First-principles data

At the r2SCAN+rVV10 level, the short-circuited RhAl(001)/wz-Ga0.67Sc0.33N(0001)/RhAl(001) heterostructure with each electrode terminated by its Rh plane (thickness 8 cation planes, zigzag-chain ordered alloy (minority cation), CsCl-type RhAl electrodes strained to the film's lattice, abrupt monodomain model, planes counted from the electrode P points away from) (remark: not checked against measurements) shows an average Bader charge of the cations in cation plane 1 of 1.68 e, an average Bader charge of the cations in cation plane 2 of 1.70 e, an average Bader charge of the cations in cation plane 3 of 1.70 e, an average Bader charge of the cations in cation plane 4 of 1.70 e, an average Bader charge of the cations in cation plane 5 of 1.70 e and an average Bader charge of the cations in cation plane 6 of 1.70 e. According to r2SCAN+rVV10, a shorted capacitor of tetragonal (P4mm) BaTiO3 (001) on SrO-ended SrRuO3(001) and under Al(001) (17 cation planes thick, ending in TiO2, cubic perovskite SrRuO3 and fcc Al strained to fit the film, abrupt single-domain model, polarized away from the top interface, reached by spontaneous reversal from the opposite polarity, planes counted from the interface that the polarization points away from) (remark: not checked against measurements; an electrode reconstructed) has an average Bader charge of the cations in cation plane 1 of 2.05 e, an average Bader charge of the cations in cation plane 2 of 1.57 e, an average Bader charge of the cations in cation plane 3 of 2.26 e, an average Bader charge of the cations in cation plane 4 of 1.56 e, an average Bader charge of the cations in cation plane 5 of 2.27 e and an average Bader charge of the cations in cation plane 6 of 1.56 e.